First-principles data

reaction Ni(CH3C(O)CHC(CH2)O)(acac)* → Ni(acac)* + CH3C(O)CHC(CH2)O* on Al-terminated Ni2Al3(10-11), acac: acetylacetonate / optB88-vdW//rev-vdW-DF2 (remark: the same calculation in rev-vdW-DF2 missed its lab check; the barrier may be far too high, as the path may not begin at the reactant's lowest pose) / forward barrier Ea,fwd, referenced to the adsorbed reactant 0.84 eV
reaction CCHCHCHC* → CCHCHCC* + H* on Al-terminated D023-ZrAl₃(110) / optB88-vdW//rev-vdW-DF2 (remark: the same calculation in rev-vdW-DF2 missed its lab check) / forward barrier Ea,fwd, referenced to the adsorbed reactant 1.05 eV
reaction Ir(MeCp)(chd)* → Ir(chd)* + (MeCp)* on Ir(111) precovered with 5.6 CO per nm², 1.61 nm² cell, chd: 1,3-cyclohexadiene / RPBE//rev-vdW-DF2 (remark: includes a transfer of charge that depends on the cell, and is probably overstated; DFT didn't follow the whole path; the reactant is unbound in this method, so this means little) / forward barrier Ea,fwd, referenced to the adsorbed reactant 1.66 eV
surface reaction O₂(a) → 2 O(a) on rhodium (111) precovered with 2.5 Me-amd per square nanometre, 1.57 nm² cell, Me-amd: N,N'-dimethylacetamidinate / RPBE//rev-vdW-DF2 / forward barrier Ea,fwd, referenced to the adsorbed reactant 0.11 eV / reverse Ea relative to isolated adsorbed products 2.52 eV
HI* → H* + I* on C₂H₅-precovered Ru(0001) (5.9 C₂H₅/nm²), cell cross-section 1.02 nm^2 / RPBE//rev-vdW-DF2 (remark: the barrier may be too low, as DFT didn't follow the whole path) / forward barrier Ea,fwd, referenced to the adsorbed reactant 0.55 eV / reverse Ea relative to isolated adsorbed products 2.07 eV / transition-state energy relative to the gas-phase reactant 0.64 eV
surface reaction TiF₄* → TiF₃* + F* over Al-terminated Al₃Ti(110) with a preadsorbed F density of 15.0 per nm², cell cross-section 1.4 nm^2 / r2SCAN+rVV10//rev-vdW-DF2 (remark: the same calculation in rev-vdW-DF2 missed its lab check on clean surfaces' barriers; the surface itself rearranges; an adsorbed state may be short-lived; the layer has a lower arrangement that the search missed; the layer rearranges into a higher form than its reference, and a lower one may exist; may include a further rebuilding of the surface; a lower path, on which other bonds change too, may exist; only an estimate, as no saddle converged) / forward barrier Ea,fwd, referenced to the adsorbed reactant 2.61 eV
reaction MoH2(EtCp)2* → MoH(EtCp)2* + H* on Mo(110) precovered with 9.1 H per nm², cell cross-section 1.75 nm^2 / RPBE//rev-vdW-DF2 (remark: an adsorbate's ring lies on the surface, and has nearly left its metal) / forward barrier Ea,fwd, referenced to the adsorbed reactant 0.29 eV
AlH2(C5H5)(ads) → AlH(C5H5)(ads) + H(ads) on CoAl(110) with mixed Al/Co termination / optB88-vdW//rev-vdW-DF2 (remark: the same calculation in rev-vdW-DF2 missed its lab check; an adsorbate's ring lies on the surface, and has nearly left its metal) / forward barrier Ea,fwd, referenced to the adsorbed reactant 0.05 eV
SiH₃N(CH₃)₂* → N(CH₃)₂* + SiH₃* on tetragonal MoSi₂(112) (Si-terminated) with 5.6 I/nm² preadsorbed, cell cross-section 1.24 nm^2 / RPBE//rev-vdW-DF2 (remark: the surface itself rearranges; the layer rearranges into a higher form than its reference, and a lower one may exist; the search may have missed a lower arrangement of the layer; the reactant is unbound in this method, so this means little) / forward barrier Ea,fwd, referenced to the adsorbed reactant 1.39 eV
reaction Co(Me-amd)2* → Co(CH3NC(CH2)NCH3)(Me-amd)* + H* on Si-terminated CoSi2(111) precovered with 5.4 CH3 per nm², 1.49 nm² cell, Me-amd: N,N'-dimethylacetamidinate / rev-vdW-DF2 (remark: this method missed its lab check on clean surfaces' barriers; the surface itself rearranges; an adsorbed state may be short-lived) / forward barrier Ea,fwd, referenced to the adsorbed reactant 1.35 eV
reaction Ni(CH2CHCH2)(Cp)* → Ni(cyclo[CCHCHCHCH])(CH2CHCH2)* + H* on Ni/Si-terminated NiSi(111) precovered with 1.9 (Cp) per nm², cell cross-section 1.54 nm^2 / r2SCAN+rVV10//rev-vdW-DF2 (remark: the same calculation in rev-vdW-DF2 missed its lab check on clean surfaces' barriers) / forward barrier Ea,fwd, referenced to the adsorbed reactant 1.31 eV / transition-state energy relative to the gas-phase reactant -0.87 eV
SiH₂I₂* dissociation into SiH₂I* and I* on Si-terminated C54 TiSi₂(111) with 8.8 Si adatoms per nm², cell cross-section 1.36 nm^2 / RPBE//rev-vdW-DF2 (remark: the reactant is unbound in this method, so this means little) / forward barrier Ea,fwd, referenced to the adsorbed reactant 0.55 eV
surface reaction MoF₆_ad → MoF₅_ad + F_ad on Si-terminated Mo₃Si(110) in the presence of 7.4 coadsorbed Cl per nm², cell cross-section 1.35 nm^2 / optB88-vdW//rev-vdW-DF2 (remark: the same calculation in rev-vdW-DF2 missed its lab check on clean surfaces' barriers; the layer rearranges into a higher form than its reference, and a lower one may exist) / forward barrier Ea,fwd, referenced to the adsorbed reactant 0.17 eV
reaction Ru(C6H6)(chd)* → Ru(chd)* + C6H6* on Al-terminated RuAl(100) precovered with 6.2 CH3 per nm², 1.61 nm² cell, chd: 1,3-cyclohexadiene / r2SCAN+rVV10//rev-vdW-DF2 (remark: the same calculation in rev-vdW-DF2 missed its lab check on clean surfaces' barriers) / forward barrier Ea,fwd, referenced to the adsorbed reactant 1.64 eV / transition-state energy relative to the gas-phase reactant 0.75 eV
AlCl₃* dissociation to AlCl₂* and Cl* on the Al/Ir-terminated IrAl(110) surface with 15.6 preadsorbed Ir atoms per nm², cell cross-section 1.02 nm^2 / r2SCAN+rVV10//rev-vdW-DF2 (remark: the same calculation in rev-vdW-DF2 missed its lab check on clean surfaces' barriers; an adsorbed state may be short-lived) / forward barrier Ea,fwd, referenced to the adsorbed reactant 0.27 eV
surface step HBr_ads → Br_ads + H_ads on tetragonal WSi₂(112) (Si-terminated) with 6.4 Br per nm² preadsorbed, cell cross-section 1.24 nm^2 / optB88-vdW//rev-vdW-DF2 (remark: the same calculation in rev-vdW-DF2 missed its lab check on clean surfaces' barriers; the surface itself rearranges; the layer has a lower arrangement that the search missed) / forward barrier Ea,fwd, referenced to the adsorbed reactant 0.47 eV
surface reaction Si₃H₈_ad → SiH₃SiHSiH₃_ad + H_ad on Si-terminated NbSi₂(10-12) in the presence of 16.3 coadsorbed F per nm², cell cross-section 1.53 nm^2 / rev-vdW-DF2 (remark: this method missed its lab check on clean surfaces' barriers; the surface itself rearranges; the layer rearranges into a lower form than its reference; it may split as it lands; the layer has a lower arrangement that the search missed; counts from the reactant's rearranged layer; may include a further rebuilding of the surface) / forward barrier Ea,fwd, referenced to the adsorbed reactant 1.03 eV
reaction TiCpCl3* → TiCl3* + (Cp)* on Al-terminated γ-TiAl(110) precovered with 19.0 Ti per nm², cell cross-section 1.37 nm^2 / rev-vdW-DF2 (remark: this method missed its lab check on clean surfaces' barriers; the surface itself rearranges; the layer rearranges into a lower form than its reference; an adsorbed state may be short-lived; it may split as it lands; the barrier may be far too high, as the path may not begin at the reactant's lowest pose; the path may rise further; only an estimate, as no saddle converged) / forward barrier Ea,fwd, referenced to the adsorbed reactant 0.78 eV
reaction Ni(tmeda)Cl2* → Ni(CH3N(CH2)CH2CH2N(CH3)CH3)Cl2* + H* on Al/Ni-terminated NiAl(110) precovered with 7.3 CH3 per nm², 1.64 nm² cell, tmeda: tetramethylethylenediamine / optB88-vdW//rev-vdW-DF2 (remark: the same calculation in rev-vdW-DF2 missed its lab check on clean surfaces' barriers; further bonds break past the saddle) / forward barrier Ea,fwd, referenced to the adsorbed reactant 1.33 eV / coverage-induced shift of the transition-state energy from its clean-surface value, both relative to the gas phase 0.37 eV
reaction Ta(HN(CH3)2)(N(CH3)2)2(NH)* → Ta(N(CH3)2)2(NH)* + HN(CH3)2* on N-terminated ε-TaN(10-11) / optB88-vdW//rev-vdW-DF2 (remark: the same calculation in rev-vdW-DF2 missed its lab check) / forward barrier Ea,fwd, referenced to the adsorbed reactant 0.40 eV
reaction Hf(N(CH3)2)4(NH3)* → Hf(N(CH3)2)4(NH2)* + H* on Hf/N-terminated HfN(100) / RPBE//rev-vdW-DF2 (remark: further bonds break past the saddle) / forward barrier Ea,fwd, referenced to the adsorbed reactant 1.66 eV
reaction CH₂NH* → CH₂* + NH* on Al/Cu-terminated θ-CuAl₂(101) / r2SCAN+rVV10//rev-vdW-DF2 (remark: the same calculation in rev-vdW-DF2 missed its lab check) / forward barrier Ea,fwd, referenced to the adsorbed reactant 1.28 eV / transition-state energy relative to the gas-phase reactant -0.60 eV
the reaction N(CH3)2* → CH3NCH2* + H* on Al/Cu-terminated η2-CuAl(001) (axes b < c < a) / r2SCAN+rVV10//rev-vdW-DF2 (remark: the same calculation in rev-vdW-DF2 missed its lab check; the barrier may be too low, as DFT didn't follow the whole path) / forward barrier Ea,fwd, referenced to the adsorbed reactant 0.82 eV